{"formula": "interstitial H near the interface of amorphous Al2O3 on SnO(001)", "case": "0.0 Å into the SnO from interface 1, bonded to 1 O at charge +1, bonded to 1 Sn at charge -1, Fermi level at the VBM of SnO, against H2 molecules", "xc": "HISS", "remark": "one site in one model; not checked against measurements", "formation energy (charge -1) [eV]": 1.20}
{"formula": "O-precovered Ir(211) (5.5 O per nm²) with adsorbed CCHC", "case": "simulation cell of 1.09 nm² in the surface plane", "xc": "rev-vdW-DF2", "remark": "this method missed its lab check on clean surfaces", "formation energy (against CH4(g) and H2(g)) [eV]": 3.89, "change in adsorption energy from the clean surface (positive if weaker) [eV]": 0.67}